Simulation summary

1. C in P6$_3$/mmc, #194, graphite-type structure, uniaxial tension along [10-10], all other stress components relaxed: r2SCAN+rVV10 (remark: not checked against measurements) engineering strain at the peak of the tensile stress–strain curve 20 %
2. Al in Fm-3m, #225, tensile loading in the [211] direction, uniaxial stress state: RPBE (remark: not checked against measurements; in r2SCAN an instability sets in before the peak) engineering strain at the peak of the tensile stress–strain curve 17.5 %
3. HfO$_2$ in P2$_1$/c, #14, baddeleyite lattice, a < b < c, β = 100°, stretched along [101], other σ$_{ij}$ = 0: r²SCAN (remark: not checked against measurements) engineering strain at the peak of the tensile stress–strain curve 5.6 %
4. InP in F-43m, #216, tensile loading in the [110] direction, uniaxial stress state: RPBE (remark: not checked against measurements) engineering strain at the peak of the tensile stress–strain curve 25 %
5. TiN in Fm-3m, #225, tensile loading in the [111] direction, uniaxial stress state: PBEsol (remark: not checked against measurements; in r2SCAN an instability sets in before the peak) engineering strain at the peak of the tensile stress–strain curve 42.5 %
6. Ru in Fm-3m, #225, tensile loading in the [100] direction, uniaxial stress state: PBEsol (remark: not checked against measurements; in r2SCAN an instability sets in before the peak) engineering strain at the peak of the tensile stress–strain curve 22.5 %
7. Mo in Im-3m, in tension along [221], other stresses relaxed: RPBE (remark: not checked against measurements; in r2SCAN an instability sets in before the peak) engineering strain at the peak of the tensile stress–strain curve 25 %
8. TiSi$_2$ in Fddd, #70, C54 cell with b < a < c, [010] tension with full relaxation of lateral and shear stresses: RPBE (remark: not checked against measurements) engineering strain at the peak of the tensile stress–strain curve 20 %
9. Ta in Im-3m, #229, tensile loading in the [211] direction, uniaxial stress state: PBEsol (remark: not checked against measurements) engineering strain at the peak of the tensile stress–strain curve 17.5 %
10. SiC in P6$_3$mc, #186, 4H structure, tensile strain applied along [2-1-10], other strain components free to relax: r²SCAN (remark: not checked against measurements) engineering strain at the peak of the tensile stress–strain curve 27.5 %
11. Si$_3$N$_4$ in P6$_3$/m, #176, β-Si$_3$N$_4$ prototype, stretched along [10-10] with all other strains free to relax: PBEsol (remark: not checked against measurements) engineering strain at the peak of the tensile stress–strain curve 22.5 %
12. Ge in Fd-3m, #227, tensile loading in the [210] direction, uniaxial stress state: PBEsol (remark: not checked against measurements) engineering strain at the peak of the tensile stress–strain curve 17.5 %
13. Ti in P63/mmc, in tension along [0001], other stresses relaxed: PBEsol (remark: not checked against measurements; in r2SCAN the structure is unstable, or nearly so, even before it's strained; another distortion may set in much earlier; sensitive to the electronic smearing; earlier instabilities weren't tested) engineering strain at the peak of the tensile stress–strain curve 45 %
14. Cu in Fm-3m, #225, tensile loading in the [100] direction, uniaxial stress state: PBEsol (remark: not checked against measurements; in r2SCAN an instability sets in before the peak) engineering strain at the peak of the tensile stress–strain curve 37.5 %
15. Ir in Fm-3m, #225, tensile loading in the [211] direction, uniaxial stress state: PBEsol (remark: not checked against measurements; in r2SCAN an instability sets in before the peak) engineering strain at the peak of the tensile stress–strain curve 12.5 %
16. LiNbO3 in R3c, LiNbO3-type structure, in tension along [10-11], other stresses relaxed: RPBE (remark: not checked against measurements; the structure may change to another form before the highest stress; in r2SCAN an instability sets in before the peak) engineering strain at the peak of the tensile stress–strain curve 16.4 %